DFT results

MACE-MPA-0 (machine-learned potential) gives YPdScO4 (I4mm, No. 107) a lowest optical-branch frequency at the BZ center (negative for an imaginary mode) of -40.31 cm⁻¹.
PBE predicts that AlB2-type yttrium diboride (P6/mmm, No. 191) (-1% biaxial strain in the (0001) plane) has a lowest optical-branch frequency at the BZ center (negative for an imaginary mode) of 347.4 cm⁻¹.
LDA predicts that 1T-hafnium diselenide (+3% biaxial strain in the (0001) plane) has a lowest optical-branch frequency at the BZ center (negative for an imaginary mode) of 95.28 cm⁻¹.
PBEsol predicts that SiGe (P21/m, No. 11) has a lowest optical-branch frequency at the BZ center (negative for an imaginary mode) of 78.08 cm⁻¹.
PET-MAD-S 1.6 (machine-learned potential) gives WMo3 (P2/m, No. 10) a lowest optical-branch frequency at the BZ center (negative for an imaginary mode) of 113.0 cm⁻¹.
r2SCAN+D4 predicts that Cd2SSe (P4/mmm, No. 123) (+1.6% uniaxial strain along [001], other dimensions held) has a lowest optical-branch frequency at the BZ center (negative for an imaginary mode) of 42.99 cm⁻¹.
PBE predicts that CoCu2 (P-3m1, No. 164) has a lowest optical-branch frequency at the BZ center (negative for an imaginary mode) of 96.79 cm⁻¹.
r2SCAN predicts that Ge5C3 (P-43m, No. 215) (+2% uniaxial strain along [001]) has a lowest optical-branch frequency at the BZ center (negative for an imaginary mode) of 144.7 cm⁻¹.
PBEsol predicts that Sr2PtSeO6 (C2/m, No. 12) has a lowest optical-branch frequency at the BZ center (negative for an imaginary mode) of 88.51 cm⁻¹, a mean high-frequency relative permittivity of 4.091 and a n_avg (long-wavelength limit, mean over directions) of 2.023.
PET-MAD-S 1.6+D3(BJ) (machine-learned potential) gives YScAlN3 (P3m1, No. 156) a lowest optical-branch frequency at the BZ center (negative for an imaginary mode) of 155.5 cm⁻¹.
PBE predicts that rhenium trioxide (ReO3) (P6322, No. 182) (+3% biaxial strain in the (0001) plane) has a lowest optical-branch frequency at the BZ center (negative for an imaginary mode) of 207.6 cm⁻¹.
MACE-MPA-0 (machine-learned potential) predicts that RbCuTaN2 (P-4m2, No. 115) has a lowest optical-branch frequency at the BZ center (negative for an imaginary mode) of 45.34 cm⁻¹.
PET-OMAD-S+D3(BJ) (machine-learned potential) predicts that ScInN2 (P3m1, No. 156) has a lowest optical-branch frequency at the BZ center (negative for an imaginary mode) of 115.0 cm⁻¹.
PET-OMat-S+D3(BJ) (machine-learned potential) predicts that a nanosheet of SbAlSe2Te (on the lattice of SbScSe2Te) has a lowest optical-branch frequency at the BZ center (negative for an imaginary mode) of 32.87 cm⁻¹.
MACE-MPA-0 (machine-learned potential) gives ErNbC2 (R-3m) a lowest optical-branch frequency at the BZ center (negative for an imaginary mode) of 110.0 cm⁻¹.
rev-vdW-DF2 predicts that WSeTe (P-6m2, No. 187) (+1% biaxial strain in the (0001) plane) has a lowest optical-branch frequency at the BZ center (negative for an imaginary mode) of 22.53 cm⁻¹.
SevenNet-l3i5 (machine-learned potential) predicts that EuSiCO (P3m1, No. 156) has a lowest optical-branch frequency at the BZ center (negative for an imaginary mode) of -215.8 cm⁻¹.
PET-OMat-S (machine-learned potential) gives ScNaInHg (P4/nmm, No. 129) a lowest optical-branch frequency at the BZ center (negative for an imaginary mode) of 38.46 cm⁻¹.
PBEsol predicts that WNb2 (Fmmm, No. 69) has a lowest optical-branch frequency at the BZ center (negative for an imaginary mode) of 123.7 cm⁻¹.
PBE predicts that MgCdZn3O5 (R3m, No. 160) has a lowest optical-branch frequency at the BZ center (negative for an imaginary mode) of 39.06 cm⁻¹.
SevenNet-0 (machine-learned potential) gives PtIn2 (Fm-3m) (at 2 GPa) a lowest optical-branch frequency at the BZ center (negative for an imaginary mode) of 112.2 cm⁻¹.
RPBE predicts that LuIn2Ga (P4/mmm, No. 123) has a lowest optical-branch frequency at the BZ center (negative for an imaginary mode) of 77.14 cm⁻¹.
PET-OMat-S (machine-learned potential) gives ScBi2FeO6 (C2/m, No. 12) a lowest optical-branch frequency at the BZ center (negative for an imaginary mode) of -244.2 cm⁻¹.
PET-OMAD-S (machine-learned potential) gives Zn2STe (P-4m2, No. 115) (-0.75% biaxial strain in the (110) plane) a lowest optical-branch frequency at the BZ center (negative for an imaginary mode) of 66.94 cm⁻¹.
PET-OMat-S (machine-learned potential) predicts that Co3Ag (P-6m2, No. 187) has a lowest optical-branch frequency at the BZ center (negative for an imaginary mode) of 60.10 cm⁻¹.
PET-MAD-S 1.6 (machine-learned potential) gives Cu2InGaO4 (P2/m) (-2% uniaxial strain along [100]) a lowest optical-branch frequency at the BZ center (negative for an imaginary mode) of 45.48 cm⁻¹.
PBE+D3(BJ) predicts that InGa3Te4 (P3m1, No. 156) (on the lattice of InGa3Se4) has a lowest optical-branch frequency at the BZ center (negative for an imaginary mode) of 29.18 cm⁻¹.
MACE-MPA-0 (machine-learned potential) gives Zn3HgTe4 (P63mc, No. 186) a lowest optical-branch frequency at the BZ center (negative for an imaginary mode) of 27.53 cm⁻¹.
MACE-MPA-0 (machine-learned potential) predicts that AgCuSn8 (C222) has a lowest optical-branch frequency at the BZ center (negative for an imaginary mode) of 15.52 cm⁻¹.
r2SCAN gives LaTeCl (P4/nmm, No. 129) (-2.4% uniaxial strain along [110]) a lowest optical-branch frequency at the BZ center (negative for an imaginary mode) of 55.76 cm⁻¹.
LDA predicts that HgBa2CuO4 (P4/mmm) (+1.5% biaxial strain in the (001) plane) has a lowest optical-branch frequency at the BZ center (negative for an imaginary mode) of 59.78 cm⁻¹.
MACE-MPA-0 (machine-learned potential) gives WNb2CN2 (P-6m2) a lowest optical-branch frequency at the BZ center (negative for an imaginary mode) of 84.78 cm⁻¹.